Calculated properties

formula; symmetry; system; method; remark; result
Ga vacancy point defect near the junction of GaN(0001) and Al0.5Ga0.5N lattice-coherent with it in the plane; -; 6.2 Å into the GaN from interface 1, the Ga face, (0001), of GaN against Al0.5Ga0.5N, at a site bonded to 4 N; HISS; "one site in one model; shallow levels aren't counted; the defect moves or rebonds away from this site; a broken-symmetry spin state"; "stable charge with the Fermi level at the VBM of GaN 4 e; stable charge with the Fermi level at the CBM of GaN -3 e"
GaN (0001) face bearing NH3 on one in four first-layer Ga atoms and NH2 on all the others, once it has adsorbed 3.8 HCl/nm²; -; reaction HCl(g) → HCl(surface, split or whole), 1.05 nm² cell; r2SCAN+rVV10; "not checked against measurements; a rebuilt layer, which a real surface needn't reach; the polar slab has an unscreened field"; "mean reaction energy (from zero up to this coverage) -1.52 eV; mean reaction energy (from 1.9 per nm² up to this coverage) -1.46 eV"
reaction Ir(EtCp)(cod)* → Ir(cyclo[CCH2CH2CHCHCH2CH2CH])(EtCp)* + H* on Ir(111) precovered with 3.7 CO per nm²; -; 1.61 nm² cell, cod: 1,5-cyclooctadiene; RPBE//rev-vdW-DF2; it binds differently on the clean surface; energy of the transition state less that on the clean surface, both relative to the gas 0.28 eV
tetragonal α-cristobalite SiO2(101), 2.4 OSiMe3 nm⁻² plus 2.4 OH nm⁻²; -; reaction O-H* + ZnEt2 → O-ZnEt* + C2H6 (first ligand exchange), 1.63 nm² cell; RPBE//r2SCAN+rVV10; r2SCAN+rVV10 missed its lab check on barriers; "activation barrier (from the adsorbed state) 1.08 eV; transition-state energy (relative to the separated reactants) 1.97 eV; reverse barrier (from the adsorbed products) 2.06 eV; overall barrier (largest rise from any state to a later one, desorption included) 1.97 eV"
interstitial O near the a-HfO2/a-InGaZn4O7 interface; -; 0.1 Å into the amorphous HfO2 from interface 2, bonded to 1 O at charge +2, bonded to 2 Hf + 1 In at charge -2; HSE06; "one site in one model; the defect moves or rebonds away from this site; not converged with the cell's size; this method missed its lab check"; "transition level above valence band of amorphous InGaZn4O7 (0/-2) 1.74 eV; transition level below conduction band of amorphous InGaZn4O7 (0/-2) 0.73 eV; transition level above valence band of amorphous HfO2 (0/-2) 1.76 eV; transition level below conduction band of amorphous HfO2 (0/-2) 3.80 eV"
4H-silicon carbide; -; Mg-for-Si substitution adjacent to a Ti-for-Si substitution, 4H polytype, charge 0, C1 symmetry, local vibrational mode: the highest of 4, mostly of atoms other than the defect's Mg, in a phonon gap; PBEsol at r2SCAN's lattice; "its lab check passed, but had no case like this; the ground state's spin is unsure"; harmonic wavenumber 665 cm-1
bare NiSi (010) substrate (Pnma axes, b < a, c); -; Cl atom (bonded to Si of the surface) of reacted WCl5 (split into Cl4W (on Ni and Si) and Cl (on Si)), coverage 0.89 per nm²; PBEsol ΔSCF on r2SCAN+rVV10 geometries; "not checked against measurements; the thin slab distorts; the surface is metastable, as it has a lower form; other products may be lower"; core-level Cl 2p3/2 binding-energy shift (relative to Cl bonded to H in gaseous HCl, after adding the adsorbate-free surface's work function) -4.07 eV
non-polar Pbcn phase of HfO2 with 6.25% of the cations replaced by Gd and 1.56% of the O sites vacant for charge compensation; -; clamped to the polar phase's (111) plane at +3% biaxial strain, in its own lowest orientation, one quasi-random Hf30Gd2O63 cell; PBEsol; not checked against measurements; energy relative to the polar Pca21 film 41.6 meV per formula unit
t-phase ZrO2 (space group P42/nmc) with 12.5 cation% Ce; -; clamped to the polar phase's (001) plane at +2% biaxial strain, in its own lowest orientation, one quasi-random Zr28Ce4O64 cell; HSE06 on r2SCAN+rVV10 geometries; "not checked against measurements; the tetragonal cell is distorted, and is tetragonal only on average"; "highest filled level relative to the polar Pca21 film's (aligned at the anions) -0.07 eV; lowest empty level relative to the polar Pca21 film's (aligned at the anions) 0.20 eV"
hydroxylated α-Al2O3(0001), with 15.3 bridging OH per nm²; -; "band of the bend of OH bonded to two Al (the highest in wavenumber of 3 such; one mode per cell) at the reacting site after the step O-H* + (O)2MoF4* → (O)3MoF3* + HF (earlier: MoF6 binds at O-H and loses F as HF, then the grafted group loses F as HF to another O-H), 1.4 nm² cell"; rev-vdW-DF2; "not checked against measurements; the product may have lower forms"; infrared intensity (per cell, field normal to the surface) 6.2 km/mol
near-interface O vacancy at the nitrided SiO2/Si(110) interface; -; 3.4 Å into the amorphous SiO2 from interface 1, at a site bonded to 2 Si; HSE06; one site in one model; "net spin moment (charge state +2) 0.00 μB; shortest distance across the vacancy, Si-Si (charge state +2) 4.20 Å"
β-Si3N4(0001) surface with 6.0 NH2/nm² and 6.0 NH/nm²; -; "reaction N-Si(NCO)3* + NH3 → N-Si(NCO)2(NH2)* + HNCO (co-reactant's ligand exchange; following N-H* + Si(NCO)4 → N-Si(NCO)3* + HNCO; the grafted Si is bonded to one NH of the surface), 1.50 nm² cell"; rev-vdW-DF2//r2SCAN+rVV10; not checked against measurements; "adsorption energy before reaction (negative if bound) -0.31 eV; reaction energy (from the separated reactants to the separated products, at the best site found) 0.30 eV"
atomic F adsorbed on Al-terminated D023-ZrAl3(110); -; -; r2SCAN+rVV10//rev-vdW-DF2; the same calculation in rev-vdW-DF2 missed its lab check on binding energies; "harmonic free energy of adsorption at 10 Pa (200 °C) -4.65 eV; harmonic free energy of adsorption at 10 Pa (300 °C) -4.44 eV; harmonic free energy of adsorption at 10 Pa (400 °C) -4.23 eV"
cubic indium oxide; -; Ga-for-In substitution adjacent to a Ga-for-In substitution, charge +1, spin 1/2, on the In site with 6 O at a mean 2.18 Å and the In site with 6 O at a mean 2.19 Å, about C1 symmetry, nucleus: O with 4 In at 2.13 to 2.27 Å, 2.65 Å from the atom with the most spin; HSE06; -; "principal ¹⁷O hyperfine value (smallest in size) 2.21 MHz; principal ¹⁷O hyperfine value (middle in size) 2.60 MHz; principal ¹⁷O hyperfine value (largest in size) -38.8 MHz; core-polarization part of the isotropic ¹⁷O hyperfine coupling 11.7 MHz"
otherwise bare GaSb(110) slab with adsorbed methanol; -; coverage 0.63 per nm², intact; r2SCAN+rVV10; this method missed its lab check; adsorption energy (negative if bound) -0.91 eV
O vacancy near the amorphous Al2O3/amorphous SiO2 interface; -; 4.7 Å into the amorphous SiO2 from interface 1, at a site bonded to 2 Si; TASK; "one site in one model; the carrier is trapped on other atoms nearby; its rebonding leaves an atom further out short of a bond; the same calculation in HSE06 missed its lab check"; effective correlation energy U (charge +1) -1.93 eV
Au (gold); Fm-3m; suspended (111)-oriented film, 0.71 nm in thickness,, 3 atomic layers, with 6.8 O atoms/nm² adsorbed in an ordered layer on the top face, 300 K, current along [1-21]; r2SCAN; "not checked against measurements; partly reconstructed from the ideal cut; the adsorbed layer is unstable against desorbing as molecules"; "ballistic conductance per width (Fermi level shifted by -0.2 eV) 4.80 G₀/nm; ballistic conductance per width (Fermi level shifted by -0.1 eV) 4.90 G₀/nm; ballistic conductance per width (Fermi level shifted by +0.1 eV) 4.97 G₀/nm; ballistic conductance per width (Fermi level shifted by +0.2 eV) 4.96 G₀/nm"
hydroxylated (010) surface of β-Ga2O3 with terminal and bridging OH densities of 5.8 and 5.8 nm⁻², respectively; -; reaction O-H* + ZnCl2 → O-ZnCl* + HCl (first ligand exchange), 1.37 nm² cell; rev-vdW-DF2//r2SCAN+rVV10; not checked against measurements; "adsorption energy before reaction (negative if bound) -1.55 eV; reaction energy (from the separated reactants to the separated products, at the best site found) -0.69 eV"
WS2 (tungsten disulfide); -; struck S lattice atom, 2H polytype, bonded to 3 W, 150-atom cell at 0 K, at r2SCAN+rVV10's lattice, kicked about 3° off [0001], 47° from pointing at a bonded neighbour, on a line that passes 0.2 Å from the S atom 3.1 Å ahead, one trajectory after a recoil of 35.7 eV; r2SCAN molecular dynamics; may be off, as a trajectory didn't conserve energy well; "time of the highest potential energy 153.7 fs; distance of the struck atom from its site (at the highest potential energy) 2.06 Å; closest S-S approach in the cell 1.48 Å; closest S-W approach in the cell 1.70 Å; closest W-W approach in the cell 2.13 Å"
the gas-phase abstraction Ti(N(CH3)2)3Cp + CH3 → Ti(CH3NCH2)(N(CH3)2)2Cp + CH4; -; -; ωB97M-V//ωB97X-D3(BJ); this method missed its lab check on transition metals' reaction enthalpies; "reaction enthalpy at 298 K -119.9 kJ/mol; Gibbs energy of reaction at 100 °C and 1 bar -118.9 kJ/mol; Gibbs energy of reaction at 200 °C and 1 bar -118.2 kJ/mol; Gibbs energy of reaction at 300 °C and 1 bar -117.3 kJ/mol; Gibbs energy of reaction at 400 °C and 1 bar -116.3 kJ/mol"
HfZrO4 (HZO); Pc; F-for-O substitution adjacent to a La-for-Zr substitution, polar orthorhombic phase, Hf and Zr in alternate (001) planes, charge +1, spin 1/2, on the O site with 2 Hf and 1 Zr at a mean 2.11 Å, about C1 symmetry, nucleus: Hf with 7 O at 2.02 to 2.27 Å, 4.02 Å from the atom with the most spin; DD-PBE0 on HSE06 geometries; "a lower, rearranged state exists; the isotropic part lacks core polarization"; "isotropic ¹⁷⁷Hf hyperfine coupling a 14.5 MHz; axial ¹⁷⁷Hf hyperfine coupling b (A∥ = a + 2b) 5.19 MHz"
perovskite BaTiO3 with 1 Bi for Ba and 1 Li for Ba in 8 formula units; -; lowest arrangement found, stress-free, space group P4mm, pseudocubic axes a ≤ b ≤ c; PBEsol; "the same calculation in r2SCAN+rVV10 missed its lab check; the cell is polar, so this may be a frozen ferroelectric's response"; "soft-mode frequency along a 81 cm-1; soft-mode frequency along b 81 cm-1; soft-mode frequency along c 169 cm-1; soft-mode share of the ionic permittivity along a 0.31; soft-mode share of the ionic permittivity along b 0.31; soft-mode share of the ionic permittivity along c 0.32"
decomposition of surface-bound HCOOH to surface-bound COOH and H on Mo(110) with 10.7 coadsorbed CO per nm²; -; 1.12 nm² cell; r2SCAN+rVV10//rev-vdW-DF2; "the same calculation in rev-vdW-DF2 missed its lab check on clean surfaces' barriers; the barrier may be too high, as the path starts above the reactants' lowest state"; "activation barrier from the adsorbed reactant 0.87 eV; reverse activation barrier from the separately adsorbed products 1.45 eV; energy of the transition state less that on the clean surface, both relative to the gas 1.39 eV"
m-ZrO2(001) with 7.5 bridging OH nm⁻², after Br substitution of 7.5 OH nm⁻²; -; 1.07 nm² cell; r2SCAN+rVV10; -; shift of the vacuum level from the unmodified surface (against the potential deep in the slab) 0.98 eV
Si2Cl6* → 2 SiCl3* over F-covered, Si-terminated TaSi2(10-12) at an F density of 15.7 nm⁻²; -; 1.53 nm² cell; rev-vdW-DF2; "this method missed its lab check on clean surfaces' barriers; the surface itself rearranges; the layer rearranges into a lower form than its reference; the layer has a lower arrangement that the search missed; the barrier may be far too high, as the path may not begin at the reactant's lowest pose; counts from the reactant's rearranged layer; the top may be too high, as its layer is in a higher form than the reactant's; the search may have missed a lower arrangement of the layer; may include a further rebuilding of the surface; further bonds break past the saddle"; activation barrier from the adsorbed reactant 4.19 eV
rearranged form of amorphous InGaZnO4 with OH, then modified (added HCl: 1.7 per nm²); -; recoil ejection of Cl from the surface, kick along the outward normal to the Cl atom, which has 1 Cl-Ga bond to the surface and is outermost, 1.16 nm² cell at 0 K; PBEsol on r2SCAN geometries; "not checked against measurements; a learned potential made the glass"; frozen-atom removal energy (to take neutral Cl far away with every atom frozen) 4.70 eV
[TeO(C2O4)(OH)4]²⁻(aq); -; "octahedral, singlet, ligand bound by 1 carboxyl O; ligand, in any protonation state: oxalate"; ωB97M-V/SMD//B3LYP-D4 with no outer waters; -; "Wiberg bond order from Te to the ligand's carboxyl O 0.35; Wiberg bond order from Te to oxo 0.93; lowest Wiberg bond order from Te to hydroxide 0.56; highest Wiberg bond order from Te to hydroxide 0.64"
silicon-doped wurtzite Zn0.67Mg0.33O (4.17% of the cation sites) with 4.17% compensating cation vacancies; -; stress-free, one quasi-random Zn28Mg16Si2O48 cell, single domain; r2SCAN+rVV10; this method missed its lab check; "piezoelectric constant d33 17.9 pm/V; piezoelectric constant d31 -7.4 pm/V; piezoelectric constant d15 -10.8 pm/V; piezoelectric constant d33,f of a clamped film (along c) 9.40 pm/V"
ZnO(0001) (wurtzite, hydroxylated, 5.6 bridging OH/nm²); -; "surface O atom (bonded to H and Zn, and to Si of the adsorbate; donating an H bond to O; 0.7 Å above the adsorbate-free surface's top heavy atom) beside intact adsorbed SiH2Cl2, coverage 0.92 per nm²"; r2SCAN+rVV10; "the slab has an unscreened polarization field; at best metastable, as a reacted form is lower; a bond of the surface opens"; "bond length O-H 1.01 Å; bond length O-Zn 2.01 Å; bond length O-Si (to the adsorbate) 1.72 Å; hydrogen-bond length from H to its acceptor (donated to O) 1.57 Å"
H interstitial in an amorphous In-Hf mixed oxide (In:Hf = 5:1 by moles of metal); -; 155-atom sample no. 3, Fermi level at the conduction band minimum, against ½H2; HISS; "a learned potential made the glass; not checked against measurements"; "formation energy at the most stable site (charge +1) -0.69 eV; formation energy at the most stable site (charge -1, counting only the hydride at -1) 0.24 eV"
aqueous conversion of [Zn(C5H7O2)(OH)(H2O)3] (octahedral, singlet, ligand bound by 2 carbonyl O) to [Zn(C5H7O2)(OH)(H2O)2] (square pyramidal, singlet, ligand bound by 2 carbonyl O); -; "balanced by liquid water; ligand, in any protonation state: acetylacetonate"; ωB97M-V/SMD//B3LYP-D4 with 12 explicit outer waters and a learned potential's vibrations; "not checked against measurements; unsure by about 10 kJ/mol"; standard Gibbs energy change at 25 °C 13.0 kJ/mol
O3 adsorbed on Cu(100), with half a layer of Cl in fourfold hollows (c(2×2)); -; coverage 0.99 per nm², intact; r2SCAN+rVV10; "at best metastable, as a reacted form is lower in r2SCAN+rVV10; a bond of the surface opens"; "shortest bond from adsorbate O to surface Cu 1.94 Å; largest change in O-O bond length on adsorption 0.147 Å"